Calculated properties

TiW2GeSi5 (space group #107) (+3% biaxial strain in (001), no Poisson relaxation) was studied in PBEsol, where its average nearest-neighbour interatomic distance equals 2.637 Å, its minimum first-shell distance around Si equals 2.603 Å and its maximum first-shell Si–neighbour separation r_max equals 2.812 Å. Within r2SCAN, TiZrMgO5 (space group #38) (+3% [100]/[010] shear strain) is found to have an average nearest-neighbour interatomic distance of 1.960 Å, a minimum first-shell distance around Ti of 1.808 Å and a maximum first-shell Ti–neighbour separation r_max of 2.172 Å. high quartz (SiO2) (+2.4% biaxial strain in (10-10), no Poisson relaxation) was studied in PBEsol, where its average nearest-neighbour interatomic distance equals 1.643 Å, its minimum first-shell distance around Si equals 1.642 Å and its maximum first-shell Si–neighbour separation r_max equals 1.647 Å. Ti3B2Si (space group #194) (fixed Ti3C2Si cell) was studied in PBE, where its average nearest-neighbour interatomic distance equals 2.240 Å and its average distance from the B site to its 6 nearest neighbors equals 2.182 Å. Within PBE+D3(BJ), ordered AlSe0.5S0.5 (space group #187) (+4.5% biaxial strain in (0001), no Poisson relaxation) is found to have an average nearest-neighbour interatomic distance of 2.433 Å, a minimum first-shell distance around S of 2.390 Å and a maximum first-shell S–neighbour separation r_max of 2.390 Å. Within PBE+D3(BJ), 2H-WSe2 (+1% biaxial strain in (0001), no Poisson relaxation) is found to have an average nearest-neighbour interatomic distance of 2.543 Å, a minimum first-shell distance around W of 2.543 Å and a maximum first-shell W–neighbour separation r_max of 2.543 Å. SnSi2O6 (space group #15) (+1% biaxial strain in (100), no Poisson relaxation) was studied in PBEsol, where its average nearest-neighbour interatomic distance equals 1.672 Å, its minimum first-shell distance around O equals 1.610 Å and its maximum first-shell O–neighbour separation r_max equals 1.685 Å. VTaS5 (space group #25) (+0.75% [100]/[010] shear strain) was studied in PBE+D3(BJ), where its average nearest-neighbour interatomic distance equals 2.237 Å, its minimum first-shell distance around Ta equals 2.342 Å and its maximum first-shell Ta–neighbour separation r_max equals 2.395 Å. Within PBEsol, MgCd3Sn2O6 (space group P3m1) (on the lattice of MgCd3Zn2O6) is found to have an average nearest-neighbour interatomic distance of 2.064 Å and an average distance from the Sn site to its 4 nearest neighbors of 2.193 Å. Within rev-vdW-DF2, HfSnS2Se2 (space group P3m1) (+2% biaxial strain in the (0001) plane, other dimensions held) is found to have an average nearest-neighbour interatomic distance of 2.655 Å, a minimum first-shell distance around Se of 2.684 Å and a maximum first-shell Se–neighbour separation r_max of 2.687 Å. NiCoGe2 (space group #31) (+6.75% [001]/[010] shear strain) was studied in r2SCAN, where its average nearest-neighbour interatomic distance equals 2.311 Å, its minimum first-shell distance around Co equals 2.275 Å and its maximum first-shell Co–neighbour separation r_max equals 2.915 Å. Within r2SCAN, GaAlCu2O4 (space group #44) (+1% biaxial strain in (001), no Poisson relaxation) is found to have an average nearest-neighbour interatomic distance of 1.898 Å, a minimum first-shell distance around Cu of 1.877 Å and a maximum first-shell Cu–neighbour separation r_max of 1.884 Å.